Calculated properties

Q: What does HSE06 give for Ru3Rh (P-6m2)?
A: The density of states within about 0.4 eV of the Fermi level is 0.691 states/eV per atom, the shear modulus (Hill average) is 192.6 GPa, the Young's modulus (Hill average) is 487.9 GPa, the elastic constant C11 is 617.6 GPa, the elastic constant C12 is 212.5 GPa and the elastic constant C13 is 197.9 GPa.

Q: What does HSE06 give for the (010) surface of Ta2Ni2GeSi (Pmc21) (7.1 Å thick layer)?
A: The work function is 4.31 eV.